First-principles data

| crystal | space group | system | functional | remark | distance from the Mo atom to its nearest neighbour, N (charge 0) [Å] | displacement of the Mo atom from the lattice site (charge 0) [Å] | distance from the Mo atom to its nearest neighbour, N (charge -1) [Å] | displacement of the Mo atom from the lattice site (charge -1) [Å] |
|---|---|---|---|---|---|---|---|---|
| Al7BN8 | Cm | Mo on Al's site, an ordered alloy, on the 4b site with 4 N neighbours at a mean 1.90 Å | DFT-r2SCAN | this charge state isn't settled | 1.99 | 0.22 | 2.05 | 0.29 |